the first intermediate in the aqueous oxidation of the Si-As bond of SiH2(OH)-AsH2 (a cluster model of arsenic-doped silicon) by H2O2 with HCl (3 further explicit waters, etchant at 1 mol/L, its parts already together, multistep oxidation; at this point: adduct) was studied in B3LYP-D4/C-PCM, where its Si(central)–As(leaving) bond length equals 2.388 Å.
Within B3LYP-D4/C-PCM, the second transition state in the aqueous oxidation of the Si-As bond of SiF3-AsH2 (a cluster model of arsenic-doped silicon) by H2O2 (3 further explicit waters, etchant at 1 mol/L, multistep oxidation; at this point: As-O forms, Si-As breaks, O-O breaks and H transfer) is found to have a Si(central)–As(leaving) bond length of 2.495 Å and an imaginary frequency magnitude of 364 cm-1.